Calculated properties

Sc3ZrCu2 (space group P4/mmm), -1.2% biaxial strain in the (001) plane by r2SCAN → volume 19 Å³/atom
ordered KCaI0.5Br2.5 (space group P1, no. 1) by HSE06 → highest zone-centre vibration of the computed cell 208.3 cm⁻¹, energy of mixing from KCaBr3 and KCaI3 in the R-3 structure 3.411 meV/atom
InCsH4 (space group F-43m, no. 216) by PBEsol → volume 21 Å³/atom
PbZn6S6Se (space group R3m, no. 160), in the unit cell of Zn6HgS6Se by HSE06 → calculated band gap 1.3 eV
Y3O4I (space group P4/mmm, no. 123) by r2SCAN → calculated smallest direct gap 2.232 eV
HgCd5Se6 (space group P31m, no. 157) by r2SCAN → volume 29 Å³/atom
titanium orthosilicate (space group P2/c, no. 13) by PBEsol (remark: doubtful) → hole mass (harmonic mean over directions) 1.627 m_e
CuAg2Al (space group I4/mmm) by PBEsol → energy of formation -0.1 eV/atom
SrCaMgAs2 (space group Cmc21) by r2SCAN → volume 27 Å³/atom
AlMgCa (space group P4/nmm, no. 129), pressure: 2 GPa by PBEsol (remark: doubtful) → density of states within about 0.2 eV of the Fermi level 0.403 states/eV per atom
VW2NbSi4 (space group Pmm2) by vdW-DF → density of states within about 0.2 eV of the Fermi level 0.553 states/eV per atom
ordered Cd0.5Hg0.5Se0.5Te0.5 (space group Pmm2, no. 25) by Stillinger-Weber (force field) → volume 31 Å³/atom
W2RuNi (space group P4/mmm) by PBEsol → density of states within about 0.2 eV of the Fermi level 0.558 states/eV per atom, mean Fermi velocity 5.095 10⁵ m/s, shear modulus (Hill average) 137.0 GPa, Young's modulus (Hill average) 358.1 GPa, elastic constant C11 406.7 GPa, elastic constant C12 303.5 GPa
GaCoIrSc (space group F-43m, no. 216) by r2SCAN → lattice constant a 6.090 Å, density 10.76 g/cm³, mean distance to the nearest neighbour 2.637 Å
TiGe3N4O2 (space group P1, no. 1) by PBEsol → energy of formation -0.9 eV/atom
NbTi3Sb2P2 (space group P3m1), +1.5% uniaxial strain along [0001] by HSE06 → calculated band gap 0.0 eV